Computed values

* Y5Ta2O12 (space group C2/m, monoclinic): r2SCAN meta-GGA average bond length from Ta to its 6 closest atoms 2.019 Å
* CdTaNbO6 (space group Cm, monoclinic): r2SCAN meta-GGA average bond length from Ta to its 6 closest atoms 2.019 Å, average bond length from Nb to its 6 closest atoms 2.025 Å